Measurements on GaSe (phase not stated) find an electronic permittivity of 7.443 (high frequency).
Task: estimate the DFT (r2SCAN) result for gallium selenide in C2/m.
Answer: high-frequency relative permittivity 6.61

Q: What does r²SCAN+rVV10 give for Zn₂HgS₃ in P6₁?
A: The V/N is 21 A^3/atom.